Computed values

Calculations on Hf4PtPd [P4/mmm] with MACE-MPA-0 (machine-learned potential) yield a volume of 19.4 Å3/atom.

With r²SCAN+D3(BJ), we obtain for SbAs3Se6 [P21/m] (uniaxial [100] strain of -1.6%) a volume of 25.4 Å3/atom.

Calculations on Y2CoPdC [P4/mmm] ((001) plane strained biaxially by +1%) with SevenNet-0 (machine-learned potential) yield a volume of 18.1 Å3/atom.

Calculations on hafnium sesquioxide [C2/m] (uniaxial [010] strain of +1.5%) with GGA-PBEsol yield a volume of 12.7 Å3/atom.

With r²SCAN, we obtain for Cr2RhPt [Cmmm] (remark: not the ground state; doubtful) a volume of 12.9 Å3/atom.

With GGA-PBEsol, we obtain for Hf3Ni3Ge2Si [P-62m] ((10-10) plane strained biaxially by +3.6%) a volume of 15.2 Å3/atom.

Calculations on W2MoSe6 [P-6m2] ((0001) plane strained biaxially by +1.5%) with rev-vdW-DF2 yield a volume of 21.7 Å3/atom.

Calculations on TiSn3S5Te3 [P3m1] with r²SCAN+D3(BJ) yield a volume of 25.5 Å3/atom.

Calculations on TiNb2Mn3 [P4/mmm] (+2.4% uniaxial strain along [001]) with GGA-PBEsol yield a volume of 13.6 Å3/atom.

Calculations on CoV [Pm-3m] (uniaxial [110] strain of -1%) with OFR2 yield a volume of 11.8 Å3/atom.

With r²SCAN, we obtain for PtCo3Al4 [P4/mmm] a volume of 12.0 Å3/atom.

Calculations on Mg2Cd5Te7 [R3m] ((0001) plane strained biaxially by +2.25%) with HSE yield a volume of 35.8 Å3/atom.

With GGA-PBEsol, we obtain for CuBeSe2 [I-42d] (uniaxial [110] strain of +1%) a volume of 18.4 Å3/atom.

With GGA-PBEsol, we obtain for Mn2CoSi3 [Cmmm] (uniaxial [100] strain of +1.5%) a volume of 13.1 Å3/atom.

With PET-MAD-S 1.6 (machine-learned potential), we obtain for Sn3Si2 [R-3m] (at 1.5 GPa) a volume of 28.0 Å3/atom.

With MACE-MPA-0 (machine-learned potential), we obtain for YNbSe4 [C2/c] ((100) plane strained biaxially by +2.25%) a volume of 25.7 Å3/atom.